We ran DFT-r2SCAN on Ta3Pd (space group Pm-3n) and found that its formation enthalpy is -0.17 eV/atom. We ran HISS on the (100) surface of Co2B (space group I4/mcm) (7.4 Å thin film) and found that its calculated bandgap energy is 0.00 eV. Experiment gives bulk Co2B (I4/mcm) a band gap of 0 eV (a metal, no gap). When O substituting for N in Sr4N2BrI (space group R-3m) (1 in 8) is calculated with MS-PBEl (remark: doubtful: it includes the strain energy of another functional's geometry), the substitution energy E_sub is -2.61 eV. When Fe substituting for Mo (next to 4 Se and 2 Te) in TaMoSe3Te (space group Pmm2) (12.5% Fe) is calculated with rVV10, the density of states N(E) averaged over approximately E_F ± 0.4 eV is 0.561 states/eV per atom, the spin polarisation of the electronic states near the Fermi level is -4.96 %, the net spin magnetic moment per cell is 0.992 Bohr magnetons and the maximum site-projected spin moment is 1.153 Bohr magnetons. When the (010) surface of Cu2Ni3Sn2 (space group Cm) (3.9 Å film) is calculated with HISS, the work function Φ is 4.55 eV. When boron incorporated on the carbon sublattice (B_{C}) in Hf4AuC2S (space group P-6m2) (substituted fraction x = 1/8) is calculated with DFT-r2SCAN, the a-axis length is 3.348 Å, the c lattice constant is 12.98 Å, the average distance from the dopant site to its 6 nearest neighbors is 2.324 Å and the atomic volume change ΔΩ/Ω_0 is 0.715 %. We ran r2SCAN+D3(BJ) on a neutral magnesium-on-tin antisite defect (Mg_{Sn}) in MgSn2O3 (space group Pmmn) (24-atom supercell) and found that its mean outward displacement of first-shell atoms from the defect site is 0.115 Å and its max. displacement of host atoms is 0.352 Å. When a neutral oxygen self-interstitial (O_{i}) in NaCd2GaO4 (space group I-42m) (40-atom supercell) is calculated with evGW@r2SCAN, the calculated largest eigenvalue gap in the neighborhood of the Fermi level is 2.112 eV and the calculated energy of the lowest unoccupied state relative to the highest occupied state is 2.112 eV. We ran PET-OMAD-S+D3(BJ) (machine-learned potential) on a 2D sheet of GaCl (space group C2/m) (4-layer-thick film) and found that its cleaving energy is 0.29 J m⁻². We ran DFT-r2SCAN on TaNb2Ru5 (space group Pbam) and found that its cell volume per atom is 15.2 Å³/atom. We ran HISS on the (11-20) surface of ordered In1.5Al0.5O3 (space group P-6m2) (6.8 Å thin film) and found that its calculated bandgap energy is 3.47 eV. We ran DFT-r2SCAN on P substituting for C in Y6In2C (space group Fm-3m) (1 in 4) and found that its density of states N(E) averaged over approximately E_F ± 0.4 eV is 0.692 states/eV per atom. When a neutral interstitial oxygen atom (O_{i}) in AuGaTe2 (space group I-42d) (32-atom supercell) is calculated with DFT-r2SCAN, the max. displacement of host atoms is 0.619 Å. We ran optB88-vdW on a neutral antimony vacancy (V_{Sb}) (5-fold site) in CaSb3 (space group C2/m) (Sb-rich environment, 32 atoms per supercell) (remark: doubtful: it includes the strain energy of another functional's geometry) and found that its E_f is 0.56 eV. When a neutral aluminum vacancy (V_{Al}) in Gd3AlO6 (space group Cmc21) (40-atom supercell) is calculated with DFT-PBEsol (remark: doubtful), the calculated largest eigenvalue gap in the neighborhood of the Fermi level is 2.635 eV and the calculated energy of the lowest unoccupied state relative to the highest occupied state is 0.000 eV. When a neutral nickel vacancy (V_{Ni}) (next to 8 Al, 1 Co and 5 Ni) in Ru2CoNi3Al6 (space group P4mm) (48-atom supercell) is calculated with BEEF-vdW, the density of states N(E) averaged over approximately E_F ± 0.4 eV is 0.450 states/eV per atom. We ran HSEsol on the (11-20) surface of Pb3SnO6 (space group R-3) (8.9 Å thin film) (remark: doubtful: the cells may differ in a second way, such as a distortion that only some of them made, so their differences needn't come from the stated change) and found that its valence band maximum below the vacuum level is 6.20 eV. We ran DFT-r2SCAN on the (10-11) surface of Ta7Cr6 (space group R-3m) (8.4 Å thin film) and found that its work function Φ is 4.12 eV. When CaY2O4 (space group Fd-3m) is calculated with DFT-r2SCAN, the formation enthalpy is -3.69 eV/atom. When V8Mo4Cr (space group C2/m) is calculated with DFT-PBEsol, the frequency of the lowest Γ-point optical mode (negative values denote imaginary frequencies) is 88.69 1/cm. We ran DFT-HSE06 on tungsten incorporated on the niobium sublattice (W_{Nb}) (3-fold site) in Nb2CuCS2 (space group P3m1) (substituted fraction x = 1/8) and found that its substitution energy E_sub is 2.07 eV. We ran DFT-r2SCAN on the (100) surface of YNi2SiP (space group I4mm) (5.8 Å thin film) and found that its ⟨d_NN⟩ is 2.355 Å, its film thickness measured between the outermost atomic centers is 4.206 Å and its shortest interatomic contact is 2.164 Å. We ran SOGGA11 on HfTiRh6 (space group P4/mmm) and found that its density of states N(E) averaged over approximately E_F ± 0.4 eV is 0.917 states/eV per atom. We ran AM05 on Mg3Zn3S4Se2 (space group Cm) (remark: doubtful: it includes the strain energy of another functional's geometry) and found that its formation enthalpy is -0.99 eV/atom. We ran HISS on a (110) film of Zr2PdAl (about 11 Å thick, with Si for the outermost Al) and found that its density of states N(E) averaged over approximately E_F ± 0.2 eV is 0.556 states/eV per atom. We ran DFT-r2SCAN on the (11-20) surface of Co5Pd3 (space group R3m) (6.5 Å film) and found that its total magnetic moment per atom is 1.35 μ_B/atom. When a neutral Br-on-Mo antisite in Mo3S3Br (space group R-3) (28-atom cell, from the pure elements) is calculated with DFT-r2SCAN, the E_f is 4.52 eV. We ran DFT-PBEsol on a (100) film of Ni2InSn2 (about 9 Å thick ({100} on the underlying tetragonal axes), with Sb for the outermost Sn) and found that its calculated bandgap energy is 0.00 eV. When cadmium incorporated on the iron sublattice (Cd_{Fe}) in L12 Fe3Ge (substituted fraction x = 1/24) is calculated with DFT-PBEsol, the substitution energy E_sub is 1.94 eV. When barium incorporated on the hafnium sublattice (Ba_{Hf}) in Hf2Ge (space group I4/mcm) (substituted fraction x = 1/16) is calculated with DFT-PBEsol, the substitution energy E_sub is 3.84 eV. When the (110) surface of LaPt2SnP (space group P4/nmm) (4.5 Å film) is calculated with HISS, the calculated bandgap energy is 0.00 eV. We ran DFT-r2SCAN on the (010) surface of Ba2SrAl2As4 (space group C2/m) (6.2 Å film) and found that its valence band maximum below the vacuum level is 3.24 eV.